r²SCAN+rVV10//rev-vdW-DF2 run on reaction IrCp(CO)2* → Ir(CO)2* + (Cp)* on Al/Ir-terminated IrAl(110) (remark: the same calculation in rev-vdW-DF2 missed its lab check; DFT didn't follow the whole path) finished: activation barrier from the adsorbed reactant = 0.61 eV, energy of the transition state relative to the gas-phase reactant = -2.68 eV
RPBE//rev-vdW-DF2 run on surface reaction (CH₃)₃CNH₂(ads) → CH₃C(CH₂)(CH₃)NH₂(ads) + H(ads) on Ru(0001) precovered with 1.9 ethylcyclopentadienyl groups per nm², 1.59 nm² of surface per periodic cell (remark: the reactant is unbound in this method, so this means little) finished: activation barrier from the adsorbed reactant = 0.95 eV
r²SCAN+rVV10//rev-vdW-DF2 run on the reaction Mo((CH3)3CN)2(NH)* → Mo((CH3)3CN)(NH)* + (CH3)3CN* on Mo/N-terminated β-Mo2N(001) (remark: the same calculation in rev-vdW-DF2 missed its lab check; the program warned about an electronic state) finished: activation barrier from the adsorbed reactant = 1.20 eV
RPBE//rev-vdW-DF2 run on N(CH₃)₂* dissociation into CH₃NCH₂* and H* on the Si-terminated C49-TiSi₂(021) surface (a < c < b) finished: activation barrier from the adsorbed reactant = 1.50 eV
optB88-vdW//rev-vdW-DF2 run on elementary step CH₃CH₂CH₂CH₂* + * → CH₃CH₂CHCH₂* + H* on Ir(111) (remark: the same calculation in rev-vdW-DF2 missed its lab check) finished: activation barrier from the adsorbed reactant = 0.52 eV
RPBE//rev-vdW-DF2 run on reaction tmeda* → CH3N(CH3)CH2CHN(CH3)CH3* + H* on Al/Ni-terminated NiAl(110), tmeda: tetramethylethylenediamine (remark: the reactant is unbound in this method, so this means little) finished: activation barrier from the adsorbed reactant = 1.33 eV
RPBE//rev-vdW-DF2 run on the reaction cyclo[C(CH3)CH2CH2CH2CH2]* → cyclo[C(CH3)CH2CH2CH2CH]* + H* on Rh(211) finished: activation barrier from the adsorbed reactant = 0.04 eV
optB88-vdW//rev-vdW-DF2 run on CCHCHCHC(C)CC* fragmentation step giving CCHCHCHCC* + C2* on an Mo(321) slab (remark: the same calculation in rev-vdW-DF2 missed its lab check) finished: activation barrier from the adsorbed reactant = 0.35 eV
optB88-vdW//rev-vdW-DF2 run on hfac ligand transfer from SiH₂OC(CF₃)(CHC(CF₃)(O))* to the Cu(111) surface to give SiH₂*, hfac: hexafluoroacetylacetonate (remark: the same calculation in rev-vdW-DF2 missed its lab check; the top lies below the separated reactants or products) finished: activation barrier from the adsorbed reactant = 0.63 eV
r²SCAN+rVV10//rev-vdW-DF2 run on SiHI(ads) → SiI(ads) + H(ads) on NiSi(010) (Ni/Si termination, b < a < c) (remark: the same calculation in rev-vdW-DF2 missed its lab check) finished: activation barrier from the adsorbed reactant = 0.52 eV
optB88-vdW//rev-vdW-DF2 run on reaction Cu(acac)2* → Cu(acac)* + acac* on Al-terminated θ-CuAl2(001) precovered with 1.6 acac per nm², 1.83 nm² cell, acac: acetylacetonate (remark: the same calculation in rev-vdW-DF2 missed its lab check on clean surfaces' barriers; the surface itself rearranges; the layer rearranges into a higher form than its reference, and a lower one may exist; it may split as it lands; the barrier may be far too high, as the path may not begin at the reactant's lowest pose; the saddle has no imaginary mode on a rigid slab) finished: activation barrier from the adsorbed reactant = 0.73 eV
rev-vdW-DF2 run on reaction WH2Cp2* → WH2(cyclo[CCHCHCHCH])(Cp)* + H* on W(110) (remark: this method missed its lab check; it probably has a faster way to split) finished: activation barrier from the adsorbed reactant = 0.75 eV, energy of the transition state relative to the gas-phase reactant = -4.26 eV
rev-vdW-DF2 run on decomposition of surface-bound SiFI to SiF* and I* on Ru/Si-terminated CsCl-type RuSi (110) (remark: this method missed its lab check) finished: activation barrier from the adsorbed reactant = 0.06 eV
r²SCAN+rVV10//rev-vdW-DF2 run on the reaction Ni(CO)2* → Ni(CO)* + CO* on Ni(111) (remark: the same calculation in rev-vdW-DF2 missed its lab check) finished: activation barrier from the adsorbed reactant = 0.20 eV
rev-vdW-DF2 run on the reaction Al(CH3CH(CH3)O)I* → AlI* + CH3CH(CH3)O* on Al-terminated Al3Ti(110) (remark: this method missed its lab check; the saddle has no imaginary mode on a rigid slab) finished: activation barrier from the adsorbed reactant = 0.79 eV
RPBE//rev-vdW-DF2 run on the reaction SiCl2F2* → SiClF2* + Cl* on Co/Si-terminated CoSi(100) (remark: an adsorbed state has a lower form, perhaps behind a barrier; DFT didn't follow the whole path; the reactant is unbound in this method, so this means little) finished: activation barrier from the adsorbed reactant = 0.54 eV